Calculated properties

DFT (LDA) gives antipolar orthorhombic (Pbca) ZrO2 with Ce on 6.25% of the cation sites (clamped to the polar phase's (001) plane at +2% biaxial strain, in its own lowest orientation, one quasi-random Zr30Ce2O64 cell) (remark: not checked against measurements) an energy relative to the polar orthorhombic Pca2_1 film of -16.0 meV per formula unit.